Simulation summary

LaYNb2O8 (C2), Mo atom occupying a Nb lattice site (site 2 of 2), site fraction 1/4 by vdW-DF-cx → net μ_spin per cell 1 μ_B, largest local magnetic moment (spin contribution) 0.695 μ_B
Mg3NF3 (Pm-3m), neutral N vacancy, 28-atom supercell by PBE+D3(BJ) (remark: doubtful) → net μ_spin per cell 0.491 μ_B, largest local magnetic moment (spin contribution) 0.093 μ_B
BiSb3Se6, Sn atom occupying a Sb lattice site (site 1 of 3) in a sheet, site fraction 1/6 by HSE (remark: doubtful) → net μ_spin per cell 0.500 μ_B, largest local magnetic moment (spin contribution) 0.105 μ_B
Cd2AsI (R3m), neutral Cd vacancy (4-fold site), 28-atom supercell by GGA-PBE (remark: doubtful: the moment doesn't fit the electron count, so bands are partly filled on this k-mesh) → net μ_spin per cell 0.998 μ_B, largest local magnetic moment (spin contribution) 0.380 μ_B
ilmenite-type ZnGeO3 (R-3), neutral Ge vacancy, 40-atom cell by r²SCAN → net μ_spin per cell 4 μ_B, largest local magnetic moment (spin contribution) 0.465 μ_B
LaAgF4 (R-3m), neutral La vacancy, 24-atom supercell by GGA-PBEsol (remark: doubtful) → net μ_spin per cell 0.479 μ_B, largest local magnetic moment (spin contribution) 0.294 μ_B
B-tantalum pentoxide, N atom occupying an O lattice site (site 1 of 3), x_N = 10% by SCAN → net μ_spin per cell 1 μ_B, largest local magnetic moment (spin contribution) 0.548 μ_B
SnGeO4 (Pmn2_1), Bi atom occupying a Sn lattice site, site fraction 1/4 by GGA-PBEsol (remark: doubtful) → net μ_spin per cell 0.120 μ_B, largest local magnetic moment (spin contribution) 0.023 μ_B
InGa3Al2N6 (P3m1), neutral native N interstitial, 36-atom supercell by PBE+D3(BJ) → net μ_spin per cell 1 μ_B, largest local magnetic moment (spin contribution) 0.223 μ_B
Sc2InAl2N5 (R3m), neutral Al vacancy (site 1 of 2), 40-atom supercell by GGA-PBEsol (remark: doubtful: the moment doesn't fit the electron count, so bands are partly filled on this k-mesh) → net μ_spin per cell 1.416 μ_B, largest local magnetic moment (spin contribution) 0.180 μ_B
rhombohedral perovskite barium titanate, Fe atom occupying a Ti lattice site, -3% biaxial strain in the (0001) plane, 1/7 doping by GGA-PBEsol → net μ_spin per cell 2 μ_B, largest local magnetic moment (spin contribution) 1.609 μ_B
SiGe2N4 (P21/m), neutral Si vacancy, 28-atom cell by GGA-PBEsol → net μ_spin per cell 4 μ_B, largest local magnetic moment (spin contribution) 0.622 μ_B